First-principles data

DFT (r2SCAN) predicts that a periodically ordered alloy containing 1 Ag_Ru per 16 Ru lattice sites in Ru (space group P63/mmc, hexagonal) (neutral Ru15Ag supercell, space group P-6m2, uniaxial tension along [0001], all other stress components relaxed) (remark: not checked against measurements; run without spin, though a magnetic state lies lower at the highest stress; earlier instabilities weren't tested; the pure host has one before its peak) has an ideal tensile strength σ_ideal at the first Cauchy stress maximum of 31.6 GPa, a nominal tensile strain at the stress maximum of 15 % and a relative change in theoretical tensile strength σth vs. the pure host of -30.6 %.